Al5P4As in I-4
functional: DFT (PBEsol)
computed largest gap near E_F: 1.445 eV
computed HOMO-LUMO energy gap ΔE_HL: 1.445 eV

tungsten monophosphide (WP) in P-6m2, (11-20) facet, 9.6 Å thick film
functional: DFT (PBE)
electron work function: 4.53 eV

NbW3 in P4/mmm, neutral vacant Nb site (Va(Nb)), 32-site supercell
functional: DFT (PBEsol)
average outward movement of the atoms coordinating the defect site: -0.045 Å
greatest distance moved by any host atom: 0.045 Å

4H-niobium(IV) selenide in P-6m2, 2D slab, 2-layer slab
functional: DFT-LDA
average DOS within approximately ±0.2 eV of the Fermi level: 0.862 states/eV per atom

HfS4Sn(100) surface in P21, 12.4 Å thick film
functional: DFT (PBEsol)
IP: 6.48 eV

B2Mo3 in P4/mbm, neutral native B interstitial (B(i)), 30-site supercell
functional: DFT (r2SCAN)
average DOS within approximately ±0.4 eV of the Fermi level: 0.493 states/eV per atom

GeN8Si3Zr2 in Pm
functional: DFT (PBE)
cell volume per atom: 12.8 Å3/atom

InN4ScY2 in Cm
functional: DFT (PBE)
harmonic mean of the directional hole effective masses: 0.565 m_0
isotropic shear modulus μ (Hill approximation): 93.98 GPa
modulus of elasticity (Hill average): 235.2 GPa

AgInTi2(110) surface in P4mm, 9.3 Å thick film
functional: DFT-LDA
electron work function: 4.36 eV

silver tetrathioarsenate (Ag3AsS4) in P-43m, substitutional Ge impurity at the As site (Ge(As)), sublattice concentration 1/4
functional: DFT-LDA
remark: doubtful
average DOS within approximately ±0.4 eV of the Fermi level: 0.236 states/eV per atom

B1 manganous oxide(001) surface, 4.3 Å thick film
functional: DFT (PBEsol)
remark: not the ground state
electron work function: 3.08 eV

BaMo6S8 in R-3, substitutional Bi impurity at the Mo site (Bi(Mo)), dopant: Bi, 16.7%
functional: DFT (r2SCAN)
average DOS within approximately ±0.4 eV of the Fermi level: 0.351 states/eV per atom